First-principles data

Li2NdDyO2Se2 (space group P4mm) | r2SCAN meta-GGA | ab-plane hole mass 0.60 mₑ | hole effective mass along c 1.6 mₑ
Rb2Tl2SnBr6 (space group C2/m) | r²SCAN+rVV10 | effective mass of holes in the [101] direction 0.69 mₑ | b-axis hole mass mh,b 11 mₑ | hole eff. mass (6° from [10−1]) 39 mₑ
AgPdF3 (space group P21/m) | r2SCAN meta-GGA | b-axis hole mass mh,b 0.90 mₑ | hole band mass in a direction inclined at 3° to [001] 3.6 mₑ
Rb2TeCl2F4 (space group I4/mmm) | r²SCAN+rVV10 | ab-plane hole mass 2.9 mₑ | hole effective mass along c 1.1 mₑ
Ga2AlAsSe3 (space group Cm) | r²SCAN+rVV10 | b-axis hole mass mh,b 0.31 mₑ | hole effective mass mh* at 2° from [100] 2.4 mₑ | hole mass 2° off the ab-plane normal 10 mₑ
K3AcBi2S6 (space group C2/m) | r²SCAN+rVV10 | b-axis hole mass mh,b 1.5 mₑ | mh* along a 1.6 mₑ
La2NpPuN6 (space group P21/c) | r2SCAN meta-GGA | mh* along a 5.0 mₑ | out-of-plane hole effective mass (⊥ ab) 12 mₑ | b-axis hole mass mh,b 16 mₑ
RbNaCd2Br6 (space group R3) | r²SCAN+rVV10 | ab-plane hole mass 2.7 mₑ | hole effective mass along c 0.90 mₑ
C3H9Cl3GaOP (space group Cc) | r²SCAN+rVV10 | hole eff. mass (13° from [101]) 7.0 mₑ | b-axis hole mass mh,b 11 mₑ | hole eff. mass (11° from [10−1]) 23 mₑ
C14H13Cl2NO2S (space group P-1) | r²SCAN+rVV10 | mh* along a 3.0 mₑ | hole eff. mass (3° from [011]) 22 mₑ
Sr4Se3S (space group R-3m) | r²SCAN+rVV10 | ab-plane hole mass 0.84 mₑ | hole effective mass along c 1.1 mₑ
SrMo2O4(PO4)2 (space group P21/c) | r2SCAN meta-GGA | hole effective mass mh* at 2° from [100] 6.3 mₑ | hole mass 2° off the ab-plane normal 32 mₑ | b-axis hole mass mh,b 35 mₑ
MgMnTeO6 (space group P-31c) | r²SCAN+U | ab-plane hole mass 5.6 mₑ | hole effective mass along c 2.2 mₑ
Mn5SnCl12 (space group C2/m) | r²SCAN+U+rVV10 | hole effective mass mh* at 3° from [100] 5.6 mₑ | b-axis hole mass mh,b 5.7 mₑ | hole mass 3° off the ab-plane normal 31 mₑ
Sr2MgUO6 (space group P21/c) | r2SCAN meta-GGA | hole band mass in a direction inclined at 6° to [001] 4.2 mₑ | b-axis hole mass mh,b 5.0 mₑ | effective hole mass along a direction tilted 6° from the normal to the b–c plane 14 mₑ
Ag2PSe3 (space group P212121) | r2SCAN meta-GGA | mh* along a 0.93 mₑ | hole effective mass along c 3.0 mₑ | b-axis hole mass mh,b 4.5 mₑ
CsPbMgCl6 (space group P312) | r²SCAN+rVV10 | ab-plane hole mass 20 mₑ
KCuHfF7 (space group Cmcm) | r2SCAN meta-GGA | hole effective mass along c 22 mₑ
BaSrMgBi2 (space group Cmc21) | r²SCAN+rVV10 | hole effective mass along c 0.15 mₑ | mh* along a 0.79 mₑ | b-axis hole mass mh,b 1.0 mₑ
CsRb2Hg2Br7 (space group I4/mmm) | r²SCAN+rVV10 | ab-plane hole mass 0.42 mₑ
Zn4(P2Se6)3 (space group C2/m) | r²SCAN+rVV10 | b-axis hole mass mh,b 0.53 mₑ | hole mass 34° off the ab-plane normal 1.8 mₑ | hole eff. mass (15° from [10−1]) 6.3 mₑ
Tl2Co3Br8 (space group C2/m) | r²SCAN+U+rVV10 | hole eff. mass (12° from [10−1]) 0.97 mₑ | b-axis hole mass mh,b 2.0 mₑ | hole mass 32° off the ab-plane normal 2.7 mₑ
C5H8N2O5 (space group P-1) | r²SCAN+rVV10 | hole eff. mass (5° from [1−10]) 2.5 mₑ | hole eff. mass (15° from [110]) 24 mₑ
LiMgSeI (space group R3m) | r²SCAN+rVV10 | ab-plane hole mass 1.2 mₑ | hole effective mass along c 2.4 mₑ